Simulation summary

r2SCAN+rVV10 gives diethylzinc adsorbed on a full inhibitor layer of aniline (bound by aniline + OH* → C6H6N* + H2O; 4.5 per nm²), less one molecule per cell, on amorphous Al$_2$O$_3$ film surface with an areal OH density of 7.2/nm² (1.11 nm² cell) (remark: crowded by its periodic images; one patch of a glass that a learned potential made; the slab has a lower form) a shortest distance from the molecule's Zn to an inhibitor's H of 2.71 Å, a height of the precursor's Zn above the undisturbed layer's top heavy atom of 1.0 Å and a net Bader charge of the adsorbed molecule of -0.02 e.